DFT results

At the DFT (r2SCAN) level, rhombohedral Rh3NiSc2 [R-3m] shows a states at the Fermi level per eV per atom of its element (Sc 3d) of 0.51, a states at the Fermi level per eV per atom of its element (Ni 3d) of 0.85 and a states at the Fermi level per eV per atom of its element (Rh 4d) of 0.60.
According to DFT (r2SCAN), orthorhombic HfPTe [Immm] has a bulk modulus of 79 GPa.
At the DFT (r2SCAN) level, hexagonal Zr2Hf [P6/mmm] shows a nearest neighbours (Zr–Zr) of 2.89 Å and a nearest neighbours (Hf–Hf) of 3.13 Å.
At the hybrid DFT (HSE06) level, Fe4O5 [Cmcm] shows a sizes of the largest moments within atomic spheres (Fe) of 4.00 μB.